First-principles data

According to DFT-PBE, Al3PAs2 (Imm2) has a lowest q = 0 optical phonon frequency ν_opt (minus sign if imaginary) of 96.24 1/cm.

At the PET-MAD-S 1.6 (machine-learned potential) level, Pb3Sn2ZnSe6 (P4mm) shows a lowest q = 0 optical phonon frequency ν_opt (minus sign if imaginary) of -125.5 1/cm.

At the DFT (LDA) level, GeSO3 (P21/m) (remark: doubtful: it relaxed to a cell whose proportions differ from the given one's by over 8%) shows a lowest q = 0 optical phonon frequency ν_opt (minus sign if imaginary) of 86.16 1/cm.

According to PBEsol+U, ordered Mg₀.₅Zn₀.₅Se₀.₅Te₀.₅ (Pmm2, no. 25) (+0.5% biaxial strain in the (001) plane) has a lowest q = 0 optical phonon frequency ν_opt (minus sign if imaginary) of 53.01 1/cm.

According to DFT (r2SCAN), alpha-NiS (P63/mmc) has a lowest q = 0 optical phonon frequency ν_opt (minus sign if imaginary) of 99.67 1/cm.

According to DFT-PBEsol, Ga2 Ge1 Te4 (I4̄m2, no. 119) (on the lattice of GeSc2Te4) has a lowest q = 0 optical phonon frequency ν_opt (minus sign if imaginary) of -51.12 1/cm.

According to DFT-PBEsol, MgCdTe2 (I-42d) (+2% uniaxial strain along [001]) has a lowest q = 0 optical phonon frequency ν_opt (minus sign if imaginary) of 39.66 1/cm, an average ε∞ of 6.925 and a zero-frequency electronic refractive index (directional average) of 2.631.

According to SevenNet-0 (machine-learned potential), ordered Si₀.₅Sn₀.₅ (R3̄m, no. 166) has a lowest q = 0 optical phonon frequency ν_opt (minus sign if imaginary) of 62.97 1/cm.

At the DFT (r2SCAN) level, Ga2PAs (P-4m2) shows a lowest q = 0 optical phonon frequency ν_opt (minus sign if imaginary) of 75.31 1/cm.

At the PBEsol+D3(BJ) level, MgI2 (R-3m) (+3% biaxial strain in the (0001) plane) shows a lowest q = 0 optical phonon frequency ν_opt (minus sign if imaginary) of 69.15 1/cm.

According to DFT-PBE, Ge5 Si1 (P3m1, no. 156) has a lowest q = 0 optical phonon frequency ν_opt (minus sign if imaginary) of 56.72 1/cm.

According to DFT (r2SCAN), ordered Sc₀.₅In₀.₅N (P4/mmm, no. 123) (-0.5% uniaxial strain along [110]) has a lowest q = 0 optical phonon frequency ν_opt (minus sign if imaginary) of 159.3 1/cm.